Computed values

DFT-r2SCAN gives InBi2AsTa4O16 in P1 a density of 8.463 g/cm³, a mean distance to the nearest neighbour of 1.944 Å, a lattice constant a of 5.397 Å, a lattice constant b of 7.631 Å, a lattice constant c of 7.704 Å and a mean distance from In to its 6 nearest neighbours of 2.206 Å.
HSE12s predicts that Rh3Al in P4/mbm has a density of states within about 0.4 eV of the Fermi level of 0.531 states/eV per atom.
DFT-PBEsol predicts that MgY3N in Pm-3m (biaxially strained by +3% in the (001) plane, cell otherwise fixed) has an energy relative to the unstrained cell of 20.78 meV/atom and a mean in-plane stress, positive in tension of 4.551 GPa.
SevenNet-l3i5 (machine-learned potential) gives HfPdCuGe2 in I-4m2 a volume of 16.4 Å³/atom.
SevenNet-l3i5+D3(BJ) (machine-learned potential) gives ScGaAl2N4 in Cm (remark: without LO-TO splitting) a top optical phonon of 729 cm-1.
DFT-r2SCAN predicts that SrAgAsO4 in Cmcm has an energy of formation of -1.81 eV/atom.
DFT-PBEsol predicts that Pb6SeSTe4 in C2/m (remark: doubtful) has a mean electron mass of 0.12 m_e.
MACE-MPA-0 (machine-learned potential) predicts that NiZnAs in F-43m has a bulk modulus of 109 GPa.
DFT-HSE06 predicts that Ta2Nb7 in C2/m (+2% biaxial strain in the (100) plane, other dimensions held) has a computed band gap of 0.00 eV.
DFT-r2SCAN predicts that Ga3SbN2 in Cmc21 has a mean distance from Sb to its 4 nearest neighbours of 2.601 Å.
HSE06+D3 predicts that CdI2-type SiS2 in P-3m1 (+3% biaxial strain in the (0001) plane) has a computed smallest direct gap of 2.811 eV, an energy relative to the unstrained cell of 24.40 meV/atom and a mean in-plane stress, positive in tension of 6.782 GPa.
DFT-HSE06 predicts that FrPtF6 in R-3m (remark: doubtful: the cell isn't fully relaxed; without LO-TO splitting) has a top optical phonon of 646 cm-1.